DFT results

[HSE06 hybrid DFT] ScZnCsSe3 (space group Cmcm): net moment = 0.00 μB per atom
[DFT (PBEsol)] Pd2Rh4Co (space group R-3m), (0001) facet: work function = 5.21 eV
[r2SCAN meta-GGA] Ti13Pt2N12 (space group R-3m): net moment = 0.00 μB per atom
[r²SCAN+U] monoclinic TiO (space group C2/m): shear modulus = 110 GPa, Young's modulus = 274 GPa
[r2SCAN meta-GGA] Ni2Cu5Sn4Sb4 (space group P-3m1): energy of formation = -0.04 eV per atom
[r²SCAN+rVV10] La3Pd3Bi4 (space group I-43d): volume = 26.2 Å³ per atom
[r²SCAN+rVV10] Ti3BaSbAs3 (space group Fmmm): energy of formation = -1.03 eV per atom
[RPBE] Rh2Cd2O7 (space group Fd-3m), (111) facet, slab: large: adsorption energy of OH by RPBE = 1.04 eV, adsorption energy of OOH by RPBE = 4.04 eV, adsorption energy of OH less that of OOH by RPBE = -3 eV
[r2SCAN meta-GGA] Lu7Pt16Cu7BeAl (space group Imm2): volume = 15.7 Å³ per atom
[r²SCAN+rVV10] Sr16Ge3As2Te7 (space group P1), (100) facet (remark: may be polar): surface energy = 0.62 J/m²
[r²SCAN+rVV10] TbEr3Br6 (space group P2/m): elongation of the equilibrium shape = 3.16, flatness of the equilibrium shape = 1.59, share of the equilibrium shape on its main form of face = 46 %, mean surface energy of the equilibrium shape = 0.24 J/m², formation energy of a 5 nm particle = -1.667 eV per atom, sphericity of the equilibrium shape = 0.72
[r2SCAN meta-GGA] CuNa2N (space group P-3m1): shear modulus = 28 GPa, Young's modulus = 72 GPa